First-principles data

We ran AM05 on a neutral C vacancy (next to 6 Ti) in Ti$_5$TaAl$_2$C$_4$ [P-3m1, #164] (48-atom cell) and found that its density of states within about 0.4 eV of the Fermi energy is 0.403 states/eV per atom.
We ran rVV10 on a Nb-for-Ta substitution (next to 3 S and 3 Se) in Hf$_2$Ta$_2$SSe$_7$ [P3m1, #156] (1 in 6) and found that its density of states within about 0.4 eV of the Fermi energy is 0.391 states/eV per atom.
We ran LDA on an Au-for-Nb substitution in Nb$_3$Te$_4$ [P6$_3$/m, #176] (16.7% Au) and found that its density of states within about 0.4 eV of the Fermi energy is 0.509 states/eV per atom.
We ran r²SCAN on neutral Cu on the Ag site (next to 8 Ag and 4 In) in Ag$_4$CuIn [Cm, #8] (36-atom cell) and found that its density of states within about 0.4 eV of the Fermi energy is 0.279 states/eV per atom.
When V substituting for Ti in ScHf2Zr4Ti [P4/mmm] (1 in 4) is calculated with GGA-PBEsol, the density of states within about 0.4 eV of the Fermi energy is 1.456 states/eV per atom, the electron spin polarization in an energy window around E$_F$ is 1.20 % and the maximum spin magnetic moment on a single atom is 1.059 μB.
When NbNi2Zn3 [P4/mmm] is calculated with GGA-PBEsol, the density of states within about 0.4 eV of the Fermi energy is 0.546 states/eV per atom.
When Ga3N2P [P3m1] is calculated with TM, the density of states within about 0.4 eV of the Fermi energy is 0.062 states/eV per atom.
When an Al-for-Pt substitution in WPt$_2$ [Immm, #71] (1 in 18) is calculated with GGA-PBEsol, the density of states within about 0.4 eV of the Fermi energy is 0.535 states/eV per atom.
We ran r²SCAN+SOC on ZrTa$_2$ [Fd-3m, #227] and found that its density of states within about 0.4 eV of the Fermi energy is 1.708 states/eV per atom.
We ran LDA on a W-for-Zr substitution in Sr$_2$ZrAlO$_6$ [Fm-3m, #225] (1 in 4) and found that its density of states within about 0.4 eV of the Fermi energy is 0.332 states/eV per atom.
We ran TM on a Mg-for-Ti substitution in Ag$_2$Ti$_2$HfS$_6$ [P-31m, #162] (25% Mg) and found that its density of states within about 0.4 eV of the Fermi energy is 0.445 states/eV per atom.
We ran r²SCAN+rVV10 on a neutral Ni vacancy (site 1 of 3) in MnFe$_2$CoNi$_8$ [P4/mmm, #123] (48-atom cell) (remark: doubtful: the cells may be in different spin or electronic states, so their differences needn't come from the stated change) and found that its density of states within about 0.4 eV of the Fermi energy is 0.573 states/eV per atom, its electron spin polarization in an energy window around E$_F$ is -49.28 % and its net spin magnetisation per cell is 68.49 μB.
When Y3Cu2Ga9 [C2/m] is calculated with HSE, the density of states within about 0.4 eV of the Fermi energy is 0.278 states/eV per atom.
When Hf$_4$Ti$_4$NiPd$_3$ [Pm, #6] is calculated with GGA-PBEsol, the density of states within about 0.4 eV of the Fermi energy is 1.090 states/eV per atom and the mixing energy relative to HfTiNi and HfTiPd in the Pnma structure is 2.196 meV/atom.
We ran GGA-PBEsol on SrAu$_3$Si$_2$ [C2/m, #12] and found that its density of states within about 0.4 eV of the Fermi energy is 0.374 states/eV per atom, its G$_{Hill}$ is 30.14 GPa, its VRH-averaged elastic modulus E is 81.67 GPa, its isotropic Poisson ratio (VRH) is 0.355, its aggregate compressional wave velocity V$_P$ is 3.590 km/s and its polycrystalline transverse sound velocity is 1.702 km/s.
When a Fe-for-Co substitution (site 2 of 3) in Co$_5$Ni$_6$Cu [Cmmm, #65] (1 in 15) is calculated with r²SCAN, the density of states within about 0.4 eV of the Fermi energy is 0.808 states/eV per atom, the electron spin polarization in an energy window around E$_F$ is -67.69 %, the net spin magnetisation per cell is 41.41 μB and the maximum spin magnetic moment on a single atom is 3.051 μB.